DFT results

compound; symmetry; theory; result; experimental value
Th2SiO6; C2/c; r2SCAN; enthalpy of formation -3.74 eV/atom; -
PtBrCl; P21; HSE06+D3; average volume per atom 23.4 Å³ per atom; -
orthorhombic KMo2O5; Cmmm; r2SCAN+U; "crystal density 5.21 g cm⁻³; density of states at the Fermi level 0.13 per eV per atom"; -
cubic Ti7SnH2; Fm-3m; r2SCAN; average volume per atom 14.2 Å³ per atom; -
Cs2HgSe; Fm-3m; PBE; "crystal density 5.39 g cm⁻³; decomposition energy (negative if stable) 45 meV/atom; cohesive energy of the solid 1.84 eV/atom"; -
phenacite-type germanium(IV) nitride; -; r2SCAN; "crystal density 5.27 g cm⁻³; decomposition energy (negative if stable) -155 meV/atom; cohesive energy of the solid 4.56 eV/atom"; Ge3N4 (phase not stated): density = 5.24 g/cm³ (298 K)
monoclinic La2Y2N2S3; C2/m; PBE; net magnetization 0.00 Bohr magnetons per atom; -
monoclinic Cd(VO)2(PO4)2; P21/c; r2SCAN+U; enthalpy of formation -2.39 eV/atom; -